Calculated properties

(100)-oriented Ag5F3Br2 surface (C2/m), slab thickness = 15.4 Å
functional: HSEsol+SOC
remark: doubtful: it includes the strain energy of another functional's geometry
surface energy: 0.42 J m-2

(100)-oriented Rh2YB2C surface (I4/mmm), slab thickness = 9.4 Å
functional: DFT (PBEsol)
surface energy: 2.13 J m-2